## amorphous InGaZnO4 (cooled at 270 K/ps), O atom (bonded to 3 In at 2.11 to 2.13 Å), defect-free, quenched sample 5
LAK on r2SCAN geometries results
remark: such values missed their lab check; a learned potential made the glass
C_Q (e²qQ/h) of ¹⁷O: 5.34 MHz